Calculated properties

Compound, Symmetry, Case, Theory, Remark, Isotropic ⁷⁷Se hyperfine coupling constant [MHz], Axial part b of the ⁷⁷Se hyperfine interaction (A∥ = a_iso + 2b) [MHz]
diamond cubic Si, Fd-3m, "O-Se pair (O_i–Se_Si), charge +1, spin 1/2, about Cs symmetry, nucleus: Se with 4 Si at 2.43 to 2.59 Å, part of the defect, 2.59 Å from the atom with the most spin", PBEsol on HSE06 geometries, probably depends on the cell's size; the isotropic part lacks core polarization; in a test radical the isotropic part was over 25% off the all-electron value, 1156, -3.88